DFT results

At the AFQMC on cohesion (with the RPA's size correction) level, rhombohedral Ca5SiSb2 (R-3m, No. 166) shows a cohesive energy from auxiliary-field quantum Monte Carlo of 3.29 eV per atom and a correlation fraction of the cohesive energy (E_coh^corr/E_coh) of 38 %.

According to AFQMC on cohesion (with the RPA's size correction), tetragonal aluminium antimonate (I4_1md, No. 109) has a cohesive energy from auxiliary-field quantum Monte Carlo of 5.23 eV per atom and a correlation fraction of the cohesive energy (E_coh^corr/E_coh) of 42 %.

According to AFQMC on cohesion (with the RPA's size correction), cubic indium monoiodide (Pm-3m, No. 221) has a cohesive energy from auxiliary-field quantum Monte Carlo of 2.55 eV per atom and a correlation fraction of the cohesive energy (E_coh^corr/E_coh) of 53 %. When InI (Cmcm) is measured, the cohesive energy is 2.35 eV per atom.

According to AFQMC on cohesion (with the RPA's size correction), tetragonal RbClF2 (I4/mcm, No. 140) has a cohesive energy from auxiliary-field quantum Monte Carlo of 2.70 eV per atom and a correlation fraction of the cohesive energy (E_coh^corr/E_coh) of 53 %.

According to AFQMC on cohesion (with the RPA's size correction), orthorhombic BeBa2P2 (Ibam, No. 72) has a cohesive energy from auxiliary-field quantum Monte Carlo of 3.90 eV per atom and a correlation fraction of the cohesive energy (E_coh^corr/E_coh) of 40 %.

At the AFQMC on cohesion (with the RPA's size correction) level, CsRb2I2Br (I4/mmm) shows a cohesive energy from auxiliary-field quantum Monte Carlo of 2.93 eV per atom and a correlation fraction of the cohesive energy (E_coh^corr/E_coh) of 27 %.

At the AFQMC on cohesion (with the RPA's size correction) level, rhombohedral PbMgTe2O6 (R-3, No. 148) shows a cohesive energy from auxiliary-field quantum Monte Carlo of 3.93 eV per atom and a correlation fraction of the cohesive energy (E_coh^corr/E_coh) of 60 %.

According to AFQMC on cohesion (with the RPA's size correction), vacancy-ordered double perovskite Rb2TeBr6 (Fm-3m) has a cohesive energy from auxiliary-field quantum Monte Carlo of 2.56 eV per atom and a correlation fraction of the cohesive energy (E_coh^corr/E_coh) of 50 %.

At the AFQMC on cohesion (with the RPA's size correction) level, α-quartz SiO2 (P3221) shows a cohesive energy from auxiliary-field quantum Monte Carlo of 6.47 eV per atom and a correlation fraction of the cohesive energy (E_coh^corr/E_coh) of 29 %. As measured, it has a cohesive energy of 1851 kJ/mol (quartz, 0 K).

At the AFQMC on cohesion (with the RPA's size correction) level, orthorhombic bromine(III) fluoride (Cmc2_1, No. 36) shows a cohesive energy from auxiliary-field quantum Monte Carlo of 1.81 eV per atom and a correlation fraction of the cohesive energy (E_coh^corr/E_coh) of 98 %.

At the AFQMC on cohesion (with the RPA's size correction) level, orthorhombic AgCsO (Cmcm, No. 63) shows a cohesive energy from auxiliary-field quantum Monte Carlo of 2.92 eV per atom and a correlation fraction of the cohesive energy (E_coh^corr/E_coh) of 63 %.

According to AFQMC on cohesion (with the RPA's size correction), low-cristobalite aluminum orthophosphate (C222_1, No. 20) has a cohesive energy from auxiliary-field quantum Monte Carlo of 5.88 eV per atom and a correlation fraction of the cohesive energy (E_coh^corr/E_coh) of 32 %.

At the AFQMC on cohesion (with the RPA's size correction) level, CuH (P63mc) shows a cohesive energy from auxiliary-field quantum Monte Carlo of 2.93 eV per atom and a correlation fraction of the cohesive energy (E_coh^corr/E_coh) of 54 %.

At the AFQMC on cohesion (with the RPA's size correction) level, B4C (Cm) shows a cohesive energy from auxiliary-field quantum Monte Carlo of 6.43 eV per atom and a correlation fraction of the cohesive energy (E_coh^corr/E_coh) of 26 %. In experiments on B4C (rhombohedral, R-3m), the cohesive energy is 6.36 eV per atom (atomization energy from thermochemical data at 298 K).

At the AFQMC on cohesion (with the RPA's size correction) level, gamma-lithium metaaluminate shows a cohesive energy from auxiliary-field quantum Monte Carlo of 5.69 eV per atom and a correlation fraction of the cohesive energy (E_coh^corr/E_coh) of 28 %.

At the AFQMC on cohesion (with the RPA's size correction) level, monoclinic potassium aluminum hexahydride (P2_1/c, No. 14) shows a cohesive energy from auxiliary-field quantum Monte Carlo of 2.32 eV per atom and a correlation fraction of the cohesive energy (E_coh^corr/E_coh) of 29 %.

According to AFQMC on cohesion (with the RPA's size correction), KNa2P (Fm-3m) has a cohesive energy from auxiliary-field quantum Monte Carlo of 2.04 eV per atom and a correlation fraction of the cohesive energy (E_coh^corr/E_coh) of 54 %.

At the AFQMC on cohesion (with the RPA's size correction) level, tetragonal CdKAs (P4/nmm, No. 129) shows a cohesive energy from auxiliary-field quantum Monte Carlo of 2.11 eV per atom and a correlation fraction of the cohesive energy (E_coh^corr/E_coh) of 57 %.

At the AFQMC on cohesion (with the RPA's size correction) level, orthorhombic copper silver sulfide (Cmcm, No. 63) shows a cohesive energy from auxiliary-field quantum Monte Carlo of 3.28 eV per atom and a correlation fraction of the cohesive energy (E_coh^corr/E_coh) of 56 %.

At the AFQMC on cohesion (with the RPA's size correction) level, triclinic AgTlF6 (P-1, No. 2) shows a cohesive energy from auxiliary-field quantum Monte Carlo of 2.65 eV per atom and a correlation fraction of the cohesive energy (E_coh^corr/E_coh) of 57 %.

At the AFQMC on cohesion (with the RPA's size correction) level, cubic K3OCl (Pm-3m, No. 221) shows a cohesive energy from auxiliary-field quantum Monte Carlo of 2.91 eV per atom and a correlation fraction of the cohesive energy (E_coh^corr/E_coh) of 41 %.

At the AFQMC on cohesion (with the RPA's size correction) level, KCuH2 (C2/c) shows a cohesive energy from auxiliary-field quantum Monte Carlo of 2.46 eV per atom and a correlation fraction of the cohesive energy (E_coh^corr/E_coh) of 43 %.

According to AFQMC on cohesion (with the RPA's size correction), γ-cuprous iodide has a cohesive energy from auxiliary-field quantum Monte Carlo of 2.85 eV per atom and a correlation fraction of the cohesive energy (E_coh^corr/E_coh) of 51 %. As measured, it has a cohesive energy of 124.6 kcal/mol (298 K).

At the AFQMC on cohesion (with the RPA's size correction) level, rhombohedral AlGaO3 (R-3, No. 148) shows a cohesive energy from auxiliary-field quantum Monte Carlo of 5.69 eV per atom and a correlation fraction of the cohesive energy (E_coh^corr/E_coh) of 34 %.

According to AFQMC on cohesion (with the RPA's size correction), tetragonal Na2KPS4 (I-42m, No. 121) has a cohesive energy from auxiliary-field quantum Monte Carlo of 3.44 eV per atom and a correlation fraction of the cohesive energy (E_coh^corr/E_coh) of 40 %.

At the AFQMC on cohesion (with the RPA's size correction) level, hexagonal BeKSb (P-6m2, No. 187) shows a cohesive energy from auxiliary-field quantum Monte Carlo of 2.76 eV per atom and a correlation fraction of the cohesive energy (E_coh^corr/E_coh) of 41 %.

At the AFQMC on cohesion (with the RPA's size correction) level, cubic cesium monoxide (Fm-3m, No. 225) shows a cohesive energy from auxiliary-field quantum Monte Carlo of 2.52 eV per atom and a correlation fraction of the cohesive energy (E_coh^corr/E_coh) of 71 %. Measurements on Cs2O (R-3m) find a cohesive energy of 179 kcal/mol (298 K).

At the AFQMC on cohesion (with the RPA's size correction) level, orthorhombic tin dibromide (Pnnm, No. 58) shows a cohesive energy from auxiliary-field quantum Monte Carlo of 2.96 eV per atom and a correlation fraction of the cohesive energy (E_coh^corr/E_coh) of 49 %. Experimentally, SnBr2 (Pnma) has a cohesive energy of 193 kcal/mol, or 2.79 eV per atom (298 K).

At the AFQMC on cohesion (with the RPA's size correction) level, rock-salt baria (Fm-3m, No. 225) shows a cohesive energy from auxiliary-field quantum Monte Carlo of 5.12 eV per atom and a correlation fraction of the cohesive energy (E_coh^corr/E_coh) of 40 %. In experiments on it, the cohesive energy is 235 kcal/mol (atomization energy per formula unit).

At the AFQMC on cohesion (with the RPA's size correction) level, monoclinic SiPN3 (P2_1, No. 4) shows a cohesive energy from auxiliary-field quantum Monte Carlo of 5.35 eV per atom and a correlation fraction of the cohesive energy (E_coh^corr/E_coh) of 44 %.

At the AFQMC on cohesion (with the RPA's size correction) level, NaCaN (F-43m) shows a cohesive energy from auxiliary-field quantum Monte Carlo of 2.96 eV per atom and a correlation fraction of the cohesive energy (E_coh^corr/E_coh) of 58 %.

At the AFQMC on cohesion (with the RPA's size correction) level, tetragonal MgCs2H4 (I4/mmm, No. 139) shows a cohesive energy from auxiliary-field quantum Monte Carlo of 2.13 eV per atom and a correlation fraction of the cohesive energy (E_coh^corr/E_coh) of 33 %.